First-principles data

[ωB97X-D3(BJ)] the gas-phase insertion NbF5 + SiHCl → Nb(SiHClF)F4: Hirshfeld charge on the Nb in the product = 0.95 e, Hirshfeld charge on the Si in the product = 0.28 e